{"formula": "Cl-covered Si₀.₅Ge₀.₅(100)-(2×1) in which both atoms of every dimer carry one Cl each", "case": "reaction Cl* + Si2H6 → SiH3* + SiH3Cl, surface cell area 1.22 nm²", "xc": "optB88-vdW//r²SCAN+rVV10", "remark": "r2SCAN+rVV10 missed its lab check on barriers; one random arrangement of the alloy", "transition-state energy relative to the separated reactants [eV]": 1.37}
{"formula": "indium zinc oxide (amorphous, 1 In per 5 Zn)", "case": "O atom (bonded to 4 Zn; 3.11 Å from the defect) at an O vacancy holding one H (charge -1; as H on metal; the missing O was bonded to 1 In and 3 Zn; nearest metals Zn at 1.8 Å, Zn at 2.2 Å, In at 2.3 Å, Zn at 2.5 Å and Zn at 3.1 Å)", "xc": "DFT-r2SCAN", "remark": "not checked against measurements; a learned potential made the glass; it may ionize in a larger cell; metals trap two of the electrons, and in HSE06 such forms are almost never as stable as charge +1; without the cell's charged background, about 0.2 eV higher per unit of positive charge; with the core hole its sign may differ", "O 1s binding energy shift in the initial-state approximation, relative to the O mean in the pristine film [eV]": 0.50, "O 1s binding energy shift in the initial-state approximation, relative to the same atom without the defect [eV]": 0.13}
{"formula": "thermal ALD of WSi2 on Si-terminated tetragonal WSi2(112) from W((CH3)3CN)2(N(CH3)2)2, then SiCl4, then H2", "case": "doses: 10 Pa for 2 s then 100 Pa for 10 s then 100 Pa for 10 s, with 5 s purges", "xc": "a mean-field microkinetic model on optB88-vdW//rev-vdW-DF2 (worse than guessing on published processes)", "remark": "this model missed its lab check; growth from the precursor alone may be false; the model has no sink for the precursor's carbon, so any that stays limits growth; some by-products' volatility is assumed; saturation is unsure, as dense layers rebuild the surface; no growth of WSi2, with solid Si3N4 favoured; that may be false, as this functional puts deposition too far uphill", "net GPC (Si, 100 °C) [atoms/nm²]": 0.00, "net GPC (W, 100 °C) [atoms/nm²]": 0.00, "net GPC (Si, 200 °C) [atoms/nm²]": 0.00, "net GPC (W, 200 °C) [atoms/nm²]": 0.00}
{"formula": "amorphous SiO₂ film surface with an areal OH density of 4.1/nm²", "case": "(2,4-dimethylpentadienyl)(ethylcyclopentadienyl)ruthenium adsorbed, 1.45 nm² supercell, gas pressure 10 Pa", "xc": "transition-state theory on r²SCAN+rVV10", "remark": "not checked against measurements; one patch of a glass that a learned potential made; the slab has a lower form", "common logarithm of the fraction of sites occupied by the intact molecule at equilibrium at 250 °C, disregarding reactions": -3.4}
{"formula": "amorphous Si3N4 with 4.3 NH2 and 4.3 NH per nm², carrying the product of Mo(CO)6 → Mo(CO)5* + CO", "case": "H2 adsorbed, surface cell area 1.16 nm²", "xc": "transition-state theory on HSE06-D3(BJ)//r²SCAN+rVV10", "remark": "not checked against measurements; one patch of a glass that a learned potential made; the slab has a lower form", "Arrhenius activation energy for molecular desorption (250 °C) [eV]": 0.03, "log10(k_des/s⁻¹) for molecular desorption at 150 °C": 12.5, "log10(k_des/s⁻¹) for molecular desorption at 250 °C": 12.5, "log10(k_des/s⁻¹) for molecular desorption at 350 °C": 12.6, "log10(k_des/s⁻¹) for molecular desorption at 450 °C": 12.6}
{"formula": "TiO₂ (anatase, 8 f.u.) with Ga on 1 of the Ti sites and Cl on 1 of the O sites", "case": "most stable configuration found, fully relaxed cell, P1 symmetry, ideal anatase axes with a ≤ b", "xc": "DFT-PBEsol", "remark": "not checked against measurements", "a [Å]": 3.685, "length of lattice vector b [Å]": 4.294, "unit-cell edge length c [Å]": 9.361, "unit-cell volume per formula unit (V/Z) [Å^3]": 37.02, "largest cell-angle deviation Δθ_max from 90° [deg]": 0.4}
{"formula": "W", "sg": "Im3̄m, no. 229", "case": "Pᵢ, most favorable position, P 6-fold coordinated by W", "xc": "DFT-r2SCAN", "ħω_min of the three P normal modes (frozen host) [meV]": 52, "P LVM energy (middle of 3 modes, fixed host) [meV]": 52, "vibrational quantum hν of P in a rigid host (stiffest of three modes) [meV]": 83}
{"formula": "amorphous InGaZnO₄ with a low mass density of 5.24 g cm⁻³", "case": "O atom (bonded to 1 In and 3 Zn at 1.88 to 2.20 Å), pristine, quenched model 3", "xc": "HSE06 on r²SCAN geometries", "remark": "such values missed their lab check; a learned potential made the glass", "¹⁷O C_Q [MHz]": -2.75}
{"formula": "H_i defect in amorphous In-Ga-Zn oxide, cation ratio In:Ga:Zn = 1:2:1", "case": "averaged across sites, E_F at the CBM, relative to half the H₂ energy", "xc": "DFT-HSE06", "remark": "a learned potential made the glass; not checked against measurements", "formation energy in charge state +1 [eV]": -0.47, "energy of formation at charge -1, taking only the hydride form for charge -1 [eV]": 0.84}
{"formula": "gas-phase reaction SnMe3(OSiMe3) → SnMe3 + OSiMe3", "xc": "a collision-limit estimate on ωB97M-V//PBE0-D3(BJ)", "remark": "not checked against measurements", "common logarithm of an upper bound on the high-pressure-limit rate constant in s⁻¹ at 200 °C": -27.3, "common logarithm of an upper bound on the high-pressure-limit rate constant in s⁻¹ at 300 °C": -19.1, "common logarithm of an upper bound on the high-pressure-limit rate constant in s⁻¹ at 400 °C": -13.4}
{"formula": "one Rh atom on free-standing graphene with a hexavacancy (one ring removed)", "xc": "HSE06+rVV10 on r²SCAN+rVV10 geometries", "remark": "the same calculation in r2SCAN+rVV10 missed its lab check", "E_ads at the most favorable site, referenced to the isolated atom, positive for binding [eV]": 6.98, "energy at the most stable site relative to an adatom on the pristine sheet [eV]": -5.71}
{"formula": "gaseous Co(C15H27Si)(C6H10) (C15H27Si has SMILES Cc1c(C)c([Si](C)(C)C(C)(C)C)[c-](C)c1C, C6H10 has SMILES C=C(C)C(=C)C)", "case": "from the crystal with space group P-1, 2 formula units per primitive cell, hypothetical packing copied from the Rh analogue", "xc": "r²SCAN on geometries relaxed in each spin", "energy of the S = 1 state relative to the S = 0 state [kJ/mol]": 100}